DFT results

According to r2SCAN+rVV10, C4H10Cl2GaN (space group P21/c, No. 14) has a hole effective mass at 27 degrees from the direction perpendicular to the bc plane of 3.6 m_0 and a hole effective mass along the b axis of 4.4 m_0. At the r2SCAN level, AuAg3Sr4 (space group Pmm2, No. 25) shows a R at λ = 450 nm of 56 %, a R at λ = 550 nm of 56 %, a R at λ = 633 nm of 61 % and a R at λ = 650 nm of 61 %. According to r2SCAN+rVV10, MnCuTlTe2Se (space group P21/m, No. 11) has a DOS at EF with SOC of 0.37 per eV per atom. According to r2SCAN, PdAg3F8 (space group C222, No. 21) has a net spin moment of 0.08 Bohr magnetons per atom. At the r2SCAN level, Sn4GaCs3 (space group Pmmn, No. 59) shows a density of electronic states at εF of 0.39 per eV per atom. At the r2SCAN level, Sn3PdLa (space group Cmmm, No. 65) shows a D_calc of 7.69 g/cm3. According to r2SCAN shifted to the HSE06 gap, AmSr2O4 (space group Pbam, No. 55) has an index of refraction for a-polarized light (589 nm) of 1.94, a n (E ∥ b, λ = 589 nm) of 2.00 and a refractive index at 589 nm for light polarized along c of 2.00. At the r2SCAN level, Zr2SiAsS2 (space group P-4m2, No. 115) shows an absorption cross section per unit volume of a small sphere in water from 400 to 700 nm of 12 μm²/μm³ and an absorption cross section per unit volume of a small sphere in water from 700 to 1350 nm of 7.0 μm²/μm³. According to r2SCAN, Hf2MgSc2 (space group P-3m1, No. 164) has an unscreened intraband plasma energy of 2.52 eV, a minimum unscreened plasma energy over polarizations of 0.76 eV, a lowest volume plasmon energy Ep of 14.57 eV, a −ε1/ε2 at 633 nm of 0.05, a solar-weighted absorptance of an optically thick sample of 40 % and a luminous transmittance of a 10 nm thick film of 23 %. According to r2SCAN+rVV10, BeRb2GeCl6 (space group R3m, No. 160) has an occupied Cl 3p band center relative to the valence band maximum of -2.72 eV. According to r2SCAN, MgSrRb2H6 (space group Fm-3m, No. 225) has an n-type DOS effective mass of 1.0 m_0, a conduction-band effective DOS at 300 K of 2.7e+19 cm⁻³, an energy separation to the next conduction band of 1.75 eV, a hole eff. mass of 2.2 m_0, a hole DOS mass mdh of 14 m_0 and a valence band effective density of states Nv at 300 K of 1.3e+21 cm⁻³. At the r2SCAN+rVV10 shifted to the HSE06 gap level, ZrLi2Br6 (space group P-31m, No. 162) shows a long-wavelength refractive index of 2.00, a high-frequency dielectric constant of 3.99, a real refractive index (589 nm) of 2.08, an optical anisotropy Δn in the long-wavelength limit of 0.020, a double refraction for 589 nm light of 0.019 and an Abbe number of 16. According to r2SCAN+rVV10, C18H9Cl3N6O3 (space group P-1, No. 2) has a mean atomic volume of 11.8 Å3/atom. At the r2SCAN level, Zn2Co3La (space group P6/mmm, No. 191) shows an imaginary part of the interband dielectric function at 0.5 eV of 40, an imaginary part of the interband dielectric function at 0.75 eV of 40, an imaginary part of the interband dielectric function at 1 eV of 38, an imaginary part of the interband dielectric function at 1.25 eV of 25, an imaginary part of the interband dielectric function at 1.5 eV of 20 and an imaginary part of the interband dielectric function at 2 eV of 17. At the r2SCAN level, CaMg2Cu (space group Cmcm) shows a minimum Mg–Cu interatomic distance of 2.76 Å and a minimum Ca–Cu interatomic distance of 3.02 Å. According to r2SCAN, Ag2PtCa4 (space group R-3m, No. 166) has an absorption cross section per unit volume of a small sphere in water from 400 to 700 nm of 40 μm²/μm³ and an absorption cross section per unit volume of a small sphere in water from 700 to 1350 nm of 5.0 μm²/μm³.